First-principles data

- pseudowollastonite-type BaGeO$_{3}$, excess electron self-trapped as a small polaron: r²SCAN trapping energy 0.33 eV, level below conduction band 2.53 eV, distortion energy 2.20 eV
- cubic ordered Hg$_{0.75}$Zn$_{0.25}$S (No. 215), excess electron self-trapped as a small polaron: r2SCAN+rVV10 (remark: no self-trapped carrier was found) trapping energy 0.00 eV
- orthorhombic B$_{4}$MoY (No. 55), excess electron self-trapped as a small polaron: r²SCAN (remark: no self-trapped carrier was found) trapping energy 0.00 eV
- cubic ordered ZnSe$_{0.875}$S$_{0.125}$ (No. 216), excess electron self-trapped as a small polaron: r²SCAN (remark: no self-trapped carrier was found) trapping energy 0.00 eV
- tetragonal BeCu$_{2}$S$_{4}$Si (No. 121), excess electron self-trapped as a small polaron: r²SCAN (remark: no self-trapped carrier was found) trapping energy 0.00 eV
- rhombohedral MgS (No. 160), hole trapped by its own lattice distortion: r²SCAN trapping energy 0.32 eV, level above valence band 1.80 eV, distortion energy 1.48 eV, hopping barrier 0.20 eV
- In2Si2O7 (C2/m), self-trapped electron: r²SCAN (remark: no self-trapped carrier was found) trapping energy 0.00 eV
- orthorhombic AgCl$_{2}$Cs, hole trapped by its own lattice distortion: r2SCAN+rVV10 trapping energy 0.44 eV, level above valence band 1.20 eV, distortion energy 0.76 eV, hopping barrier 0.17 eV
- orthorhombic BaF$_{4}$Zn (No. 36), hole trapped by its own lattice distortion: r²SCAN trapping energy 1.40 eV, level above valence band 3.17 eV, distortion energy 1.77 eV, hopping barrier 0.38 eV
- Sr2SnO4 (Cmce), self-trapped hole: r²SCAN trapping energy 0.72 eV, level above valence band 2.08 eV, distortion energy 1.36 eV, hopping barrier 0.19 eV
- rock-salt HRb (No. 225), hole trapped by its own lattice distortion: r2SCAN+rVV10 trapping energy 0.61 eV, level above valence band 3.41 eV, distortion energy 2.80 eV
- orthorhombic C$_{6}$H$_{4}$Ag$_{2}$N$_{8}$ (No. 33), hole trapped by its own lattice distortion: r2SCAN+rVV10 trapping energy 0.60 eV, level above valence band 1.36 eV, distortion energy 0.76 eV, hopping barrier 0.28 eV
- MgCdTe2 (Cm), self-trapped electron: r2SCAN+rVV10 (remark: no self-trapped carrier was found) trapping energy 0.00 eV
- triclinic CaO$_{5}$Si$_{2}$, hole trapped by its own lattice distortion: r²SCAN trapping energy 0.84 eV, level above valence band 2.28 eV, distortion energy 1.44 eV, hopping barrier 0.49 eV
- cubic BiIrS (No. 198), excess electron self-trapped as a small polaron: r²SCAN (remark: no self-trapped carrier was found) trapping energy 0.00 eV
- AgAl3As2Te2 (P-4m2), self-trapped electron: r2SCAN+rVV10 (remark: no self-trapped carrier was found) trapping energy 0.00 eV
- monoclinic F$_{2}$Ge$_{2}$Ho$_{3}$LiO$_{8}$ (No. 15), hole trapped by its own lattice distortion: r²SCAN trapping energy 0.96 eV, level above valence band 2.78 eV, distortion energy 1.82 eV
- ZnRh2Se4 (Fd-3m), self-trapped electron: r²SCAN (remark: no self-trapped carrier was found) trapping energy 0.00 eV
- tetragonal ordered MgSn$_{0.5}$Ge$_{0.5}$P$_{2}$ (No. 82), hole trapped by its own lattice distortion: r²SCAN (remark: no self-trapped carrier was found) trapping energy 0.00 eV
- tetragonal Ga$_{2}$SbSe$_{4}$ (No. 126), excess electron self-trapped as a small polaron: r2SCAN+rVV10 trapping energy 0.09 eV, level below conduction band 0.75 eV, distortion energy 0.66 eV
- FeSe2 (Pa-3), self-trapped electron: r²SCAN (remark: no self-trapped carrier was found) trapping energy 0.00 eV
- monoclinic CaGeO$_{5}$Si (No. 15), hole trapped by its own lattice distortion: r²SCAN trapping energy 0.95 eV, level above valence band 2.26 eV, distortion energy 1.31 eV, hopping barrier 0.38 eV
- orthorhombic ordered Sn$_{0.75}$Ge$_{0.25}$O$_{2}$ (No. 71), hole trapped by its own lattice distortion: r²SCAN trapping energy 0.24 eV, level above valence band 1.23 eV, distortion energy 0.99 eV, hopping barrier 0.24 eV
- triclinic As$_{4}$FeSi$_{4}$ (No. 1), excess electron self-trapped as a small polaron: r²SCAN (remark: no self-trapped carrier was found) trapping energy 0.00 eV